Formula	Space group	System	Theory	Remark	Result
Bi₂Ir₂O₇ pyrochlore	-	crystal structure from r2SCAN	LAK	-	product ρλ of resistivity and mean free path (constant mean free path) 22.7 ×10⁻¹⁶ Ω m²
NiAl	#221	vacancy-assisted Na migration, substitutional on the Al site, paired with an Al vacancy, chemical potentials limited by the elemental phases or spontaneous vacancy formation, competing compounds neglected	r2SCAN meta-GGA	this method missed its lab check; an upper bound; diffusion in real samples may be far faster	activation energy of diffusion with equilibrium vacancies (Ni-rich) 2.93 eV; activation energy of diffusion with equilibrium vacancies (Al-rich) 3.99 eV